Within rev-vdW-DF2, the band of the Si-O stretch of O bonded to Ru and Si (one mode per cell) at the reacting site after the step O-Ru(C5H5)(CO)2* + H2O → O-Ru(OH)(CO)2* + CpH (earlier: RuCpEt(CO)2 binds at O-H and loses Et as C2H6) on hydroxylated α-cristobalite SiO2(101) (single silanols, 4.9 OH/nm²) (1.6 nm² surface cell) (remark: such values missed their lab check in r2SCAN+rVV10; the product may have lower forms) is found to have a harmonic wavenumber of 978 cm-1.